ordered WVSe1.5Te2.5 in P3m1, no. 156, spins ferromagnetic by PBE → near-Fermi-level density of states (DOS, window half-width ≈ 0.4 eV) 0.347 states/eV per atom, spin polarisation of the electronic states near the Fermi level -20.78 %, largest local magnetic moment (spin contribution) 1.154 μ_B
tungsten molybdenum rhenium selenide WMo2ReSe8 in Pmm2, no. 25, -2% biaxial strain in the (010) plane by optB86b-vdW → near-Fermi-level density of states (DOS, window half-width ≈ 0.4 eV) 0.212 states/eV per atom
Ge2Si4C in Cm, no. 8, -3% biaxial strain in the (010) plane, other dimensions held by LDA → near-Fermi-level density of states (DOS, window half-width ≈ 0.4 eV) 0.076 states/eV per atom, average in-plane stress (tensile positive) -9.306 GPa
Ga2SbB3N6 in P3m1, no. 156 by PBEsol+SOC → near-Fermi-level density of states (DOS, window half-width ≈ 0.4 eV) 0.139 states/eV per atom
hexagonal Ta5Si3 in P63/mcm by PBEsol → near-Fermi-level density of states (DOS, window half-width ≈ 0.4 eV) 0.627 states/eV per atom
ordered W0.5Mo0.5Se0.25Te1.75 in Pm, no. 6 by r2SCAN+SOC → near-Fermi-level density of states (DOS, window half-width ≈ 0.4 eV) 0.248 states/eV per atom
ordered NiSi0.25Ge0.75 in Pmn21, no. 31 by SCAN → near-Fermi-level density of states (DOS, window half-width ≈ 0.4 eV) 0.295 states/eV per atom
β-Ag2Te in P21/c, +0.75% biaxial strain in the (001) plane by r2SCAN → near-Fermi-level density of states (DOS, window half-width ≈ 0.4 eV) 0.134 states/eV per atom, ΔE vs. the undeformed cell 0.588 meV per atom, average in-plane stress (tensile positive) 0.546 GPa
ruthenium cobalt nickel silicide RuCo2NiSi8 in C2/m, no. 12, at 6 GPa by PBE → near-Fermi-level density of states (DOS, window half-width ≈ 0.4 eV) 0.347 states/eV per atom
TaMo3S6Se2 in Pm, no. 6 by PBE+D3(BJ) (remark: doubtful) → near-Fermi-level density of states (DOS, window half-width ≈ 0.4 eV) 0.256 states/eV per atom
niobium tungsten titanium oxide NbWTi2O8 in P2/m, no. 10, +2% biaxial strain in the (010) plane, other dimensions held by RPBE → near-Fermi-level density of states (DOS, window half-width ≈ 0.4 eV) 0.500 states/eV per atom
ordered NbS1.75Se0.25 in Cm, no. 8 by r2SCAN+rVV10 (remark: doubtful) → near-Fermi-level density of states (DOS, window half-width ≈ 0.4 eV) 0.638 states/eV per atom
zirconium niobium selenide Zr3NbSe8 in Pmm2, no. 25 by GFN1-xTB (tight binding) (remark: doubtful: it relaxed to a cell whose proportions differ from the given one's by over 8%) → near-Fermi-level density of states (DOS, window half-width ≈ 0.4 eV) 0.674 states/eV per atom
Cu3S2Se in P-6m2, no. 187, +1.2% uniaxial strain along [0001] by rev-vdW-DF2 → near-Fermi-level density of states (DOS, window half-width ≈ 0.4 eV) 0.304 states/eV per atom
Hf2CrN3 in C2/c by PBE → near-Fermi-level density of states (DOS, window half-width ≈ 0.4 eV) 0.427 states/eV per atom, spin polarisation of the electronic states near the Fermi level 6.97 %, largest local magnetic moment (spin contribution) 2.159 μ_B
SbVSe4 in P63/mmc, no. 194 by PBE+D3(BJ) → near-Fermi-level density of states (DOS, window half-width ≈ 0.4 eV) 0.642 states/eV per atom, spin polarisation of the electronic states near the Fermi level 41.30 %, largest local magnetic moment (spin contribution) 1.181 μ_B